DFT results

r2SCAN gives SrGa2S4 in Cccm a static relative permittivity of 9. In experiments on SrGa2S4 (orthorhombic, Fddd), the static permittivity is 14.
r²SCAN+rVV10 gives Ag3Sm2CsTe5 in Cmcm, #63 (remark: without LO-TO splitting) a highest Γ-point phonon frequency of 153 cm⁻¹.
r²SCAN + spin-orbit coupling predicts that p-type transport in SrBa2B2S6 in C2/m, #12 has a peak τ-scaled power factor σS²/τ at 300 K of 9.9 ×10¹⁰ W/(m K² s), a peak τ-scaled power factor σS²/τ at 600 K of 24 ×10¹⁰ W/(m K² s) and a peak τ-scaled power factor σS²/τ at 900 K of 35 ×10¹⁰ W/(m K² s).
r2SCAN predicts that Ti2Zn2SrO7 in Imm2, #44 has a square root of the a-axis mean-square displacement of Ti at 298 K of 0.068 angstrom, an rms displacement of Ti along the b axis at 298 K of 0.069 angstrom, a u_rms,∥c(Ti, 298 K) of 0.081 angstrom, a square root of the a-axis mean-square displacement of O at 298 K of 0.088 angstrom, an rms displacement of O along the b axis at 298 K of 0.090 angstrom and a u_rms,∥c(O, 298 K) of 0.102 angstrom.